DFT results

DFT-r2SCAN predicts that Sm2TiO5 (Pnma) has a highest polar longitudinal frequency of 874 cm-1.